{"compound": "clean (110) surface of RuAl", "system": "surface Ru atom (bonded to 6 Al and 4 Ru, and to Cl and W of the adsorbate; 0.2 Å above the adsorbate-free surface's top heavy atom; one of 2 alike) beside intact adsorbed WOCl4, adsorbate coverage of 1.00 per nm²", "method": "r²SCAN ΔSCF on r²SCAN+rVV10 geometries", "remark": "its lab check passed, but had no case like this; at best metastable, as a reacted form is lower", "core-level Ru 3d5/2 binding-energy shift (relative to the substrate's own line) [eV]": 0.27, "initial-state part of the Ru 3d5/2 shift (relative to the substrate's own line) [eV]": 0.37, "final-state (screening) part of the Ru 3d5/2 shift (relative to the substrate's own line) [eV]": -0.10}